[rev-vdW-DF2] β-Si3N4(0001) (NH2: 6.0 nm⁻², NH: 6.0 nm⁻²), band of the symmetric N-H stretch of NH2 bonded to Hf (one mode per cell) at the reacting site after the step N-HfCl3* + NH3 → N-HfCl2(NH2)* + HCl (earlier: HfCl4 binds at N-H and loses Cl as HCl), lateral cell size 1.5 nm² (remark: the product may have lower forms): mean bond distance of the stretching bonds = 1.026 angstrom
[LDA] Ruddlesden-Popper Sr2TiO4 with 2 La for Sr and 2 Al for Ti in 4 formula units, lowest arrangement found, stress-free, space group Pmma, the ideal Ruddlesden-Popper cell's axes a ≤ b, single domain at 0 K and fixed strain (remark: the same calculation in r2SCAN+rVV10 missed its lab check): Tr(ε_static)/3 = 25.4, static dielectric tensor component εaa = 28.8, b-axis static dielectric constant = 28.8, static dielectric constant along c = 18.8
[r2SCAN+rVV10] NEtMe2 adsorbed on bare Cu(111), molecular adsorption, coverage 1.14 nm⁻²: net charge of the adsorbed species by Bader partitioning = 0.03 e, adsorption-induced work function change = -1.32 eV
[r2SCAN] non-crystalline In–Ga–Zn oxide with [In]:[Ga]:[Zn] = 1:3:6, O atom (bonded to 2 Ga and 1 Zn; to 3 Ga and 1 Zn without the defect; 2.08 Å from the defect) at an O vacancy (charge 0; the missing O was bonded to 2 Ga and 1 Zn; nearest metals Ga at 1.3 Å, Ga at 1.7 Å, Zn at 2.3 Å, Ga at 3.1 Å and Zn at 3.1 Å) (remark: not checked against measurements; a learned potential made the glass; with the core hole its sign may differ): initial-state ΔBE(O 1s) vs. the O mean in the defect-free film = 0.23 eV, initial-state O 1s core-level binding energy shift relative to the same atom in the defect-free structure = 0.12 eV
[scalar-relativistic r2SCAN] pair of neutral O and Cu atoms in vacuum, for the lowest state found, signed by the polarity of the copper end: dipole moment at R = 0.9 Å = 0.12 D, dipole moment at R = 1 Å = 0.87 D, dipole moment at R = 1.1 Å = 0.99 D, dipole moment at R = 1.2 Å = 1.93 D, dipole moment at R = 1.3 Å = 2.69 D, dipole moment at R = 1.4 Å = 3.27 D
[LDA] tetragonal (P42/nmc) ZrO2:La,F with La at a cation-site fraction of 12.5% and F at an anion-site fraction of 6.25%, σ = 0, single SQS configuration, Zr28La4O60F4 (remark: not checked against measurements; the tetragonal cell is distorted, and is tetragonal only on average): min(apc, bpc, cpc) = 5.129 angstrom, intermediate-length cell edge in the pseudocubic setting = 5.130 angstrom, largest of the three pseudocubic cell lengths = 5.170 angstrom
[optB88-vdW//rev-vdW-DF2] CH2C(C)CH2 + O → CH2C(C)CH + OH reaction with all species adsorbed on Ru(10-15) (remark: the same calculation in rev-vdW-DF2 missed its lab check): transition-state energy relative to the separately adsorbed reactants = 2.02 eV
[LAK on r2SCAN geometries] non-crystalline In–Ga–Zn oxide with [In]:[Ga]:[Zn] = 1:2:1, Ga atom (bonded to 5 O; 3.32 Å from the defect) at interstitial H (charge +1; as a hydroxyl; nearest metals Ga at 2.5 Å, Ga at 2.5 Å, In at 2.6 Å, Ga at 2.9 Å and Ga at 3.3 Å) (remark: such values missed their lab check; a learned potential made the glass): ⁷¹Ga quadrupolar coupling constant C_Q = 8.6 MHz
[TASK] a Si dangling bond (backed by three C) near the interface of nitrided SiO2 on the polar faces of 4H-SiC, 0.7 Å into the 4H-SiC from interface 1, the Si face, (0001), of 4H-SiC against nitrided SiO2 (remark: one site in one model; the same calculation in HSE06 failed its lab check): U_eff = E(q+1) + E(q−1) − 2E(q) at q = 0 = 1.45 eV
[r2SCAN+rVV10] clean TiN(100) surface, reaction pyrrole → C4H4N* + H* (by C-H scission, on the surface's metal atoms), lateral cell area: 1.16 nm² (remark: not checked against measurements): ΔE, separated reactants → adsorbed products = -0.11 eV
[transition-state theory on r2SCAN+rVV10 (no better than guessing on published processes)] bare TiN(100) versus amorphous SiO2 with 4.1 OH per nm², initial uptake of W(CO)6 after the inhibitor (dimethylamino)trimethylsilane (100 Pa; a full layer wherever it stays), precursor at 10 Pa (remark: this method missed its lab check on sticking probabilities; first steps on ideal surfaces, not a film's selectivity; one patch of a glass that a learned potential made; the slab has a lower form; this approach missed its lab check on selectivity; uptake on SiO2 is rough): log₁₀ of the uptake-rate ratio of TiN(100) to SiO2 at 150 °C = 25.2
[r2SCAN+rVV10] 180° domain wall on the (010) plane of Pca2_1 Hf0.250Zr0.750O2, tetragonal distortion pattern preserved across the wall, polar layers aligned, single random configuration of 216 sites (remark: not checked against measurements): EDW = 351 mJ/m², mean barrier for the wall to move one step, held flat (with oxygen staying in its cation tetrahedron) = 27 mJ/m²
[HSE06 + Boltzmann transport with a constant mean free path] Hf2Pd (I4/mmm), cell and coordinates from the r²SCAN meta-GGA (remark: not checked against measurements): three-axis-averaged transverse orbital Δρ/ρ(0) at Bℓ = 100 T nm (ℓ the mean free path) = 0.54 %, three-axis-averaged transverse orbital Δρ/ρ(0) at Bℓ = 1000 T nm (ℓ the mean free path) = 21 %, longitudinal Lorentz-force magnetoresistance Δρ/ρ0 (three-axis mean, B × mean free path = 100 T nm) = 0.28 %, longitudinal Lorentz-force magnetoresistance Δρ/ρ0 (three-axis mean, B × mean free path = 1000 T nm) = 11 %
[HSE06] O_S–V_S complex with both defects in the same S plane of free-standing monolayer 2H-MoS2 (remark: not checked against measurements): Eb for neutral pair from neutral constituents (> 0 is attractive) = 0.02 eV
[PBE0-D3(BJ)//ωB97X-D3(BJ)] ionizing electron–molecule collision e + Mg(O2CH) → O2CH + Mg⁺ + 2e in the gas phase (remark: not checked against measurements): thermochemical threshold at 0 K = 11.19 eV
[ωB97M-V//ωB97X-D3(BJ)] SnFBr⁻ + Br dissociation channel of electron attachment to an isolated SnFBr2 molecule (remark: not checked against measurements): thermochemical threshold at 0 K = -0.22 eV
[HSE06] diamond cubic Si (Fd-3m), Sn on Si's site next to interstitial Si, charge +1, spin 1/2, about Cs symmetry, nucleus: Si with 6 Si at 2.43 to 2.77 Å and 1 Sn at 2.68 Å, part of the defect and with the most spin (remark: this charge is never the stable one; the isotropic part lacks core polarization): smallest-magnitude principal value of the ²⁹Si hyperfine tensor = -45.2 MHz, median-magnitude eigenvalue of A(²⁹Si) = -45.3 MHz, ²⁹Si principal hyperfine coupling constant of largest magnitude = -132 MHz
[B3LYP-D4/C-PCM] first transition state in the aqueous cleavage of the Si-N bond of Si(NHSiH3)3-NH2 (a cluster model of silicon nitride) by H2O2 (keeping its O-O bond), 3 further explicit waters, etchant at 1 mol/L, associative path; at this point: Si-O forms: r(Si–N_leaving) = 1.840 angstrom, modulus of the imaginary frequency ωi = 68 cm-1, internuclear distance of the nascent Si–O bond = 2.511 angstrom, ∠(incoming group···central atom–leaving group) = 75 degrees
[scalar-relativistic PBE0] pair of neutral H and N atoms in vacuum, lowest state found, E(AB) − E(A) − E(B) (remark: not checked against measurements): two-body interaction energy at 0.05 Å separation = 1540.1 eV, two-body interaction energy at 0.07 Å separation = 1000.4 eV, two-body interaction energy at 0.1 Å separation = 616.5 eV, two-body interaction energy at 0.125 Å separation = 447.8 eV, two-body interaction energy at 0.15 Å separation = 340.4 eV, two-body interaction energy at 0.2 Å separation = 212.7 eV
[r2SCAN] cubic BAs (F-43m), Sb_B, q = +1, spin S = 1/2: shortest Sb–As interatomic distance = 2.49 angstrom, k_stretch(Sb–As) for the nearest As = 12.2 eV/Å², antimony–arsenic separation for the 2nd through 4th closest neighboring arsenic atoms = 2.50 angstrom, bond-stretching force constant between antimony and each of its 2nd to 4th closest arsenic atoms = 10.2 eV/Å²
[r2SCAN] non-crystalline In–Ga–Zn oxide with [In]:[Ga]:[Zn] = 1:1:2, Zn atom (bonded to 4 O; 3.26 Å from the defect) at an O vacancy holding one H (charge +1; as H on metal; the missing O was bonded to 1 Ga and 2 Zn; nearest metals Ga at 1.8 Å, Zn at 2.0 Å, Zn at 2.5 Å, Zn at 3.5 Å and Zn at 3.7 Å) (remark: such values missed their lab check; a learned potential made the glass): C_Q(⁶⁷Zn) = 14.4 MHz, asymmetry parameter of the nuclear quadrupole interaction = 0.68
[RPBE//rev-vdW-DF2] C2H2 adsorbed on the Mo/N-terminated (001) surface of β-Mo2N (remark: the same calculation in rev-vdW-DF2 missed its lab check): adsorption energy E_ads (negative = bound) = -1.91 eV, E_f (vs. CH4(g), H2(g)) = 2.62 eV
[scalar-relativistic r2SCAN] pair of neutral K and Mo atoms in vacuum, for the lowest state found, signed by the polarity of the molybdenum end: dipole moment at R = 0.6 Å = 1.58 D, dipole moment at R = 0.7 Å = 2.08 D, dipole moment at R = 0.8 Å = 3.47 D, dipole moment at R = 0.9 Å = 2.05 D, dipole moment at R = 1 Å = 0.16 D, dipole moment at R = 1.1 Å = 0.53 D
[transition-state theory on rev-vdW-DF2//r2SCAN+rVV10] hydroxylated m-ZrO2(-111), bridging OH coverage 4.5 nm⁻², reaction O-H* + HfCp2Me2 → O-Hf(C5H5)Me2* + CpH (HfCp2Me2 = bis(cyclopentadienyl)dimethylhafnium), 1.33 nm² slab cell, gas phase at 10 Pa (remark: this method missed its lab check on sticking probabilities; a lower path may exist; includes a rearrangement of the surface; with estimated vibrations): log10[k(250 °C)/s⁻¹] for the adsorbed precursor state reacting = 4.5